Calculated properties

r2SCAN+rVV10 run on clean Si(001)-(2×1) capped with a single atomic layer of Sb, neutral Te atom on Si's site, A = 2.36 nm² per surface cell (remark: includes a rearrangement of the surface) finished: mean nearest-neighbour Te–host distance in the third atomic layer, below a dimer row = 2.57 Å, mean Te–host bond distance at a fourth-layer site between the dimer rows = 2.62 Å
r2SCAN+rVV10 run on clean (110) surface of InAs, reaction Te (adatom) + As (top layer) → Te (top layer) + As (adatom) (incorporation of an adatom), A = 1.57 nm² per surface cell finished: mean bond length ⟨d(Te–host)⟩ in the adatom configuration = 3.03 Å, average distance from the top-layer Te atom to its bonded host neighbors = 2.94 Å